GGA-PBEsol run on Y2GaSi2, (100) surface slab, about 8 Å thick (on the ordered crystal's own axes), with Tb for the outermost Y finished: work function = 3.54 eV
r2SCAN meta-GGA run on Ni5Ga6 (Immm), (001) surface, 17.8 Å film finished: work function = 4.71 eV